DFT-PBEsol run on Al6CuTa (P4/mmm), neutral Al vacancy (V_Al) (next to 8 Al and 4 Cu), 32-site supercell, all Δμ = 0 relative to the elemental phases finished: energy of formation = -0.05 eV
SOGGA run on Ga2Nb5Sb (I4/mcm), neutral Nb vacancy (V_Nb) (11-fold site), 32-site supercell, all Δμ = 0 relative to the elemental phases (remark: doubtful: it includes the strain energy of another functional's geometry) finished: energy of formation = 3.10 eV
PET-MAD-S 1.6 (machine-learned potential) run on NS3Se3Y8 (R-3m), neutral Y vacancy (V_Y) (5-fold site), 30-site supercell, all Δμ = 0 relative to the elemental phases finished: energy of formation = 1.28 eV
DFT-HSE06 run on AgAl3NiPt (P3m1), neutral native Ag interstitial (Ag_i), 24-site supercell, all Δμ = 0 relative to the elemental phases (remark: doubtful: it includes the strain energy of another functional's geometry) finished: energy of formation = 1.87 eV